Calculated properties

We ran r2SCAN on Cl substituting for Ni at the Σ3 (111)[1-10] symmetric tilt grain boundary in CsCl-type NiAl (1.76 solute atoms per nm²) (remark: not checked against measurements) and found that its segregation energy relative to the equivalent site in bulk NiAl (negative if bound), most stable site is -1.70 eV.